Crystal	Symmetry	System	Method	Remark	Result
hydroxylated monoclinic HfO2(-111) surface (2.3 terminal OH/nm², 2.3 bridging OH/nm²)	-	C atom (bonded to 2 H, C and Al; C-C 1.54 Å, C-Al 2.01 Å) of intact adsorbed AlEt3, adsorption density 0.76 nm⁻²	PBEsol ΔSCF on r2SCAN+rVV10 geometries	not checked against measurements; a bond of the surface opens	C 1s binding energy shift relative to C bonded to 2 H, C and Al in gas-phase triethylaluminum -1.25 eV
bare (100) face of MgO	-	C atom (bonded to 3 H and Si; one of 3 alike) of intact adsorbed SiMe3(NMe2), adsorption density 0.71 nm⁻²	PBEsol ΔSCF on r2SCAN+rVV10 geometries	not checked against measurements	XPS chemical shift of C 1s with respect to C bonded to 3 H and one Si in gaseous (dimethylamino)trimethylsilane -0.48 eV
clean (0001) face of Al2O3 in the alpha phase	-	C atom (in C5H7O2; bonded to H and 2 C) of reacted acetylacetone (enol) (split into C5H7O2 (on Al) and H (on O)), adsorption density 0.73 nm⁻²	r2SCAN ΔSCF on r2SCAN+rVV10 geometries	not checked against measurements; other products may be lower	ΔEB(C 1s) relative to gas-phase acacH (C bonded to H and 2 C) -0.32 eV; initial-state part of the C 1s shift (relative to C bonded to H and 2 C in gaseous Hacac) 0.67 eV; final-state (screening) part of the C 1s shift (relative to C bonded to H and 2 C in gaseous Hacac) -0.99 eV
amorphous SiO2 with 4.1 Si-CH3 per nm²	-	C atom (bonded to 3 H and Al; one of 2 alike) of intact adsorbed AlMe2(OiPr), coverage 0.69 per nm²	PBEsol ΔSCF on r2SCAN+rVV10 geometries	not checked against measurements; one small patch, and a learned potential made the glass	C 1s XPS chemical shift vs. gas-phase DMAI (its C bonded to 3 H and Al) -1.58 eV
bare Mo(110)	-	C atom (bonded to 3 H and C; one of 2 alike) of intact adsorbed tricarbonyl(2,3-dimethylbutadiene)ruthenium, coverage 0.89 per nm²	RPBE ΔSCF on r2SCAN+rVV10 geometries	not checked against measurements; at best metastable, as a reacted form is lower; a charge-transfer final state, so the main line may lie higher	core-level C 1s binding-energy shift (relative to C bonded to 3 H and C in gaseous Ru(dmbd)(CO)3, after adding the adsorbate-free surface's work function) -1.26 eV
a-InGaZnO4 with OH coverage of 6.9 nm⁻²	-	C atom (bonded to 2 O, and to O of the surface) of intact adsorbed CO2, adsorption density 0.86 nm⁻²	HSE06 ΔSCF on r2SCAN+rVV10 geometries	not checked against measurements; one small patch, and a learned potential made the glass; the surface is metastable, as it has a lower form; at best metastable, as a reacted form is lower; a bond of the surface opens	C 1s CLS relative to C coordinated to 2 O in an isolated CO2 molecule -3.37 eV
hydroxylated wurtzite ZnO(0001), with 5.6 bridging OH per nm²	-	C atom (in C3H9Si; bonded to 3 H and Si; one of 3 alike) of the adsorbed product of the step O-H* + SiMe3(NMe2) → O-SiMe3* + HNMe2, coverage 0.92 per nm²	PBEsol ΔSCF on r2SCAN+rVV10 geometries	not checked against measurements; the slab has an unscreened polarization field; the product may have lower forms	XPS chemical shift of C 1s with respect to C bonded to 3 H and one Si in gaseous (dimethylamino)trimethylsilane -1.99 eV
SiO2 on the polar faces of 4H-SiC (model 3)	-	C atom (bonded to 4 Si at 1.83 to 2.06 Å; 1.8 Å from the defect's centre; 1.1 Å into the 4H-SiC from the interface at the Si face (0001) of 4H-SiC) at a Si dangling bond (backed by three C) (charge +1; 1.0 Å into the 4H-SiC from the interface at the Si face (0001) of 4H-SiC) in a stack	HSE06 ΔSCF	atoms' shifts narrowly missed their lab check; one small model of the interface	XPS binding-energy shift of C 1s from the same atom's defect-free value 1.00 eV
bare W(110)	-	C atom (bonded to H, O and C, and to 2 W of the surface) of intact adsorbed MeCHO, coverage 0.88 per nm²	r2SCAN ΔSCF on r2SCAN+rVV10 geometries	not checked against measurements	core-level C 1s binding-energy shift (relative to C bonded to H, O and C in gaseous MeCHO, after adding the adsorbate-free surface's work function) -3.46 eV; initial-state part of the C 1s shift (relative to C bonded to H, O and C in gaseous MeCHO, after adding the adsorbate-free surface's work function) 0.87 eV; final-state (screening) part of the C 1s shift (relative to C bonded to H, O and C in gaseous MeCHO, after adding the adsorbate-free surface's work function) -4.33 eV
pristine CoSi2(111) terminated by a complete Si–Co–Si triple layer	-	C atom (bonded to H and 2 C, and to Co of the surface) of intact adsorbed hexafluoroacetylacetone (enol), adsorption density 0.91 nm⁻²	RPBE ΔSCF on r2SCAN+rVV10 geometries	not checked against measurements	core-level C 1s binding-energy shift (relative to C bonded to H and 2 C in gaseous Hhfac, after adding the adsorbate-free surface's work function) -2.22 eV
4H-SiC	P63mc	Si on C's site next to a vacancy of C, 4H polytype, charge 0, on the C site with 4 Si at 1.89 Å and the C site with 4 Si at 1.88 to 1.90 Å, atom: C with 4 Si at 1.90 to 1.97 Å, 2.9 Å from the defect	PBEsol ΔSCF on r2SCAN geometries	such values missed their lab check	C 1s XPS chemical shift vs. the equivalent site in the defect-free crystal 0.26 eV; C 1s core-level binding energy shift relative to the average over C sites in the perfect crystal 0.29 eV
bare (100) face of TiN	-	C atom (in C3H5O2; bonded to 2 H and 2 C) of reacted EtCOOH (split into C3H5O2 (on Ti) and H (on Ti)), adsorption density 0.86 nm⁻²	RPBE ΔSCF on r2SCAN+rVV10 geometries	not checked against measurements; other products may be lower; the hole is probably overscreened in this small cell; a charge-transfer final state, so the main line may lie higher	core-level C 1s binding-energy shift (relative to C bonded to 2 H and 2 C in gaseous EtCOOH, after adding the adsorbate-free surface's work function) -2.59 eV
Si(110):H with a single H on every topmost Si atom	-	C atom (in C2H5O2; bonded to 3 H and C) of reacted acetic acid (turned into C2H5O2 (with H from the slab, on Si)), adsorption density 0.80 nm⁻²	PBEsol ΔSCF on r2SCAN+rVV10 geometries	not checked against measurements; other products may be lower	C 1s core-level shift with respect to C bound to 3 H and another C in gaseous AcOH -1.79 eV
(0001) face of beta-Si3N4 bearing 6.0 NH2 and 6.0 NH species per square nanometre	-	C atom (in C4H10Ga; bonded to 2 H, C and Ga; one of 2 alike) of the adsorbed product of the step N-H* + GaEt3 → N-GaEt2* + C2H6, adsorption density 0.67 nm⁻²	PBEsol ΔSCF on r2SCAN+rVV10 geometries	not checked against measurements; the product may have lower forms	core-level C 1s binding-energy shift (relative to C bonded to 2 H, C and Ga in gaseous GaEt3) -2.23 eV
(2×2)-O_hcp/Ru(0001) at θ_O = 0.25	-	C atom (in CO; bonded to O, and to Ru of the surface) of reacted Cr(CO)6 (split into C5CrO5 (on Ru) and CO (on Ru)), adsorption density 0.99 nm⁻²	r2SCAN ΔSCF on r2SCAN+rVV10 geometries	not checked against measurements; other products may be lower	ΔBE(C 1s) vs. C bonded to O and Cr in Cr(CO)6(g), bare-surface work function added -2.75 eV; initial-state part of the C 1s shift (relative to C bonded to O and Cr in gaseous Cr(CO)6, after adding the adsorbate-free surface's work function) -0.06 eV; final-state (screening) part of the C 1s shift (relative to C bonded to O and Cr in gaseous Cr(CO)6, after adding the adsorbate-free surface's work function) -2.69 eV
(2×2) phase of fcc-site O on Ir(111) at 1/4 ML coverage	-	C atom (in C2H5; bonded to 2 H and C, and to Ir of the surface) of reacted GaEt3 (split into C2H5Ga (on Ir and O), C2H5 (on O) and C2H5 (on Ir)), adsorption density 0.98 nm⁻²	PBEsol ΔSCF on r2SCAN+rVV10 geometries	not checked against measurements; other products may be lower	core-level C 1s binding-energy shift (relative to C bonded to 2 H, C and Ga in gaseous GaEt3, after adding the adsorbate-free surface's work function) -1.01 eV